DFT results

r2SCAN+rVV10 gives Bi-doped anatase TiO2 with 1 Bi on the Ti sublattice and 1 H at interstitial sites per 8 f.u. (lowest-energy configuration found, zero stress, space group P1) (remark: not checked against measurements) a shortest lattice constant of 3.757 Å, a middle lattice constant of 3.758 Å, a longest lattice constant of 10.346 Å, a volume per formula unit of 36.51 Å³ and a largest displacement from an ideal site of 0.89 Å.